| Formula | Space group | Method | Remark | ΔHf [eV/atom] |
|---|---|---|---|---|
| CuSbSiTe4 | I-4 | HSE06 hybrid DFT | - | -0.03 |
| Ti2V | Cmcm | DFT-LDA | doubtful: it includes the strain energy of another functional's geometry | 0.14 |